First-principles data

## boron-hydrogen glass (75 at.% B and 25 at.% H, mass density 1.286 g cm⁻³)
r²SCAN+rVV10 results
remark: a learned potential made the glass; this method failed its lab check; its conductivities tend to be low
thermal conductivity (Allen-Feldman, 600 K): 0.636 W/mK

## Ge33S67 glass
r²SCAN+rVV10 results
remark: a learned potential made the glass; this method failed its lab check; its conductivities tend to be low
thermal conductivity (Allen-Feldman, 600 K): 0.232 W/mK

## C0.4Si0.36N0.24 glass (mass density 2.122 g cm⁻³)
r²SCAN+rVV10 results
remark: a learned potential made the glass; this method failed its lab check; its conductivities tend to be low
thermal conductivity (Allen-Feldman, 600 K): 1.09 W/mK

## Zr0.66Al0.22Ti0.12O1.89 glass
r²SCAN+rVV10 results
remark: a learned potential made the glass; this method failed its lab check; its conductivities tend to be low
thermal conductivity (Allen-Feldman, 100 K): 0.477 W/mK
thermal conductivity (Allen-Feldman, 150 K): 0.699 W/mK
thermal conductivity (Allen-Feldman, 200 K): 0.863 W/mK
thermal conductivity (Allen-Feldman, 250 K): 0.980 W/mK
thermal conductivity (Allen-Feldman, 400 K): 1.17 W/mK
thermal conductivity (Allen-Feldman, 500 K): 1.23 W/mK

## amorphous C95Si5 at 3.450 g/cm³
r²SCAN+rVV10 results
remark: a learned potential made the glass; the glass is under strong stress; this method failed its lab check; its conductivities tend to be low
thermal conductivity (Allen-Feldman, 600 K): 3.57 W/mK

## Si0.75P0.25O2.125 glass
r²SCAN+rVV10 results
remark: a learned potential made the glass; this method failed its lab check; its conductivities tend to be low
thermal conductivity (Allen-Feldman, 100 K): 0.403 W/mK
thermal conductivity (Allen-Feldman, 150 K): 0.556 W/mK
thermal conductivity (Allen-Feldman, 200 K): 0.663 W/mK
thermal conductivity (Allen-Feldman, 250 K): 0.743 W/mK
thermal conductivity (Allen-Feldman, 400 K): 0.887 W/mK
thermal conductivity (Allen-Feldman, 500 K): 0.940 W/mK

## C–H glass (95 at.% C and 5 at.% H, mass density 3.457 g cm⁻³)
r²SCAN+rVV10 results
remark: a learned potential made the glass; the glass is under strong stress; this method failed its lab check; its conductivities tend to be low
thermal conductivity (Allen-Feldman, 600 K): 4.47 W/mK

## Ta0.41Hf0.33Ge0.26O2.205 glass
r²SCAN+rVV10 results
remark: a learned potential made the glass; this method failed its lab check; its conductivities tend to be low
thermal conductivity (Allen-Feldman, 600 K): 0.767 W/mK

## YSiAlOxNy glass (Y:Si:Al = 37:33:30, O:N = 85:15)
r²SCAN+rVV10 results
remark: a learned potential made the glass; this method failed its lab check; its conductivities tend to be low
thermal conductivity (Allen-Feldman, 100 K): 0.443 W/mK
thermal conductivity (Allen-Feldman, 150 K): 0.619 W/mK
thermal conductivity (Allen-Feldman, 200 K): 0.744 W/mK
thermal conductivity (Allen-Feldman, 250 K): 0.834 W/mK
thermal conductivity (Allen-Feldman, 400 K): 0.983 W/mK
thermal conductivity (Allen-Feldman, 500 K): 1.03 W/mK

## amorphous C60H40 at 1.737 g/cm³
r²SCAN+rVV10 results
remark: a learned potential made the glass; this method failed its lab check; its conductivities tend to be low
thermal conductivity (Allen-Feldman, 600 K): 1.30 W/mK

## amorphous Si90Mg10 oxide
r²SCAN+rVV10 results
remark: a learned potential made the glass; this method failed its lab check; its conductivities tend to be low
thermal conductivity (Allen-Feldman, 100 K): 0.480 W/mK
thermal conductivity (Allen-Feldman, 150 K): 0.675 W/mK
thermal conductivity (Allen-Feldman, 200 K): 0.812 W/mK
thermal conductivity (Allen-Feldman, 250 K): 0.911 W/mK
thermal conductivity (Allen-Feldman, 400 K): 1.09 W/mK
thermal conductivity (Allen-Feldman, 500 K): 1.15 W/mK

## Hf0.45Si0.28Mg0.18Ti0.09O1.82 glass
r²SCAN+rVV10 results
remark: a learned potential made the glass; this method failed its lab check; its conductivities tend to be low
thermal conductivity (Allen-Feldman, 100 K): 0.370 W/mK
thermal conductivity (Allen-Feldman, 150 K): 0.517 W/mK
thermal conductivity (Allen-Feldman, 200 K): 0.627 W/mK
thermal conductivity (Allen-Feldman, 250 K): 0.706 W/mK
thermal conductivity (Allen-Feldman, 400 K): 0.841 W/mK
thermal conductivity (Allen-Feldman, 500 K): 0.886 W/mK

## Ti0.6Si0.2La0.14Hf0.06O1.93 glass
r²SCAN+rVV10 results
remark: a learned potential made the glass; this method failed its lab check; its conductivities tend to be low
thermal conductivity (Allen-Feldman, 100 K): 0.432 W/mK
thermal conductivity (Allen-Feldman, 150 K): 0.619 W/mK
thermal conductivity (Allen-Feldman, 200 K): 0.756 W/mK
thermal conductivity (Allen-Feldman, 250 K): 0.857 W/mK
thermal conductivity (Allen-Feldman, 400 K): 1.02 W/mK
thermal conductivity (Allen-Feldman, 500 K): 1.08 W/mK

## Hf0.93Si0.07O2 glass
r²SCAN+rVV10 results
remark: a learned potential made the glass; this method failed its lab check; its conductivities tend to be low
thermal conductivity (Allen-Feldman, 100 K): 0.404 W/mK
thermal conductivity (Allen-Feldman, 150 K): 0.554 W/mK
thermal conductivity (Allen-Feldman, 200 K): 0.668 W/mK
thermal conductivity (Allen-Feldman, 250 K): 0.752 W/mK
thermal conductivity (Allen-Feldman, 400 K): 0.888 W/mK
thermal conductivity (Allen-Feldman, 500 K): 0.931 W/mK

## Ge26Sb30Se44 glass
r²SCAN+rVV10 results
remark: a learned potential made the glass; this method failed its lab check; its conductivities tend to be low
thermal conductivity (Allen-Feldman, 100 K): 0.151 W/mK
thermal conductivity (Allen-Feldman, 150 K): 0.159 W/mK
thermal conductivity (Allen-Feldman, 200 K): 0.162 W/mK
thermal conductivity (Allen-Feldman, 250 K): 0.164 W/mK
thermal conductivity (Allen-Feldman, 400 K): 0.166 W/mK
thermal conductivity (Allen-Feldman, 500 K): 0.166 W/mK

## In0.38Sn0.36Al0.18Hf0.08O1.72 glass
r²SCAN+rVV10 results
remark: a learned potential made the glass; this method failed its lab check; its conductivities tend to be low
thermal conductivity (Allen-Feldman, 100 K): 0.421 W/mK
thermal conductivity (Allen-Feldman, 150 K): 0.574 W/mK
thermal conductivity (Allen-Feldman, 200 K): 0.685 W/mK
thermal conductivity (Allen-Feldman, 250 K): 0.765 W/mK
thermal conductivity (Allen-Feldman, 400 K): 0.892 W/mK
thermal conductivity (Allen-Feldman, 500 K): 0.930 W/mK